First-principles data

| Formula | Symmetry | Functional | Result |
|---|---|---|---|
| lithium dysprosium double tungstate | P2/c, monoclinic | DFT (r2SCAN) | pressure coefficient of the highest-frequency mode 4.1 cm-1/GPa; Grüneisen parameter of the highest-frequency mode 0.35; bulk modulus (K) 80 GPa |
| NiAs-type manganese antimonide | P63/mmc, hexagonal | DFT (r2SCAN) | pressure coefficient of the highest-frequency mode 7.1 cm-1/GPa; Grüneisen parameter of the highest-frequency mode 1.60; lowest Grüneisen parameter among modes from 50 cm-1 upward 1.5; bulk modulus (K) 53 GPa |
| iron trialuminide | P42/mnm, tetragonal | DFT (r2SCAN) | pressure coefficient of the highest-frequency mode 5.0 cm-1/GPa; Grüneisen parameter of the highest-frequency mode 1.35; lowest Grüneisen parameter among modes from 50 cm-1 upward -0.8; bulk modulus (K) 119 GPa |
| Gd6MoO12 | R-3, rhombohedral | DFT (r2SCAN) | pressure coefficient of the highest-frequency mode 4.6 cm-1/GPa; Grüneisen parameter of the highest-frequency mode 0.93; lowest Grüneisen parameter among modes from 50 cm-1 upward 0.77; bulk modulus (K) 149 GPa |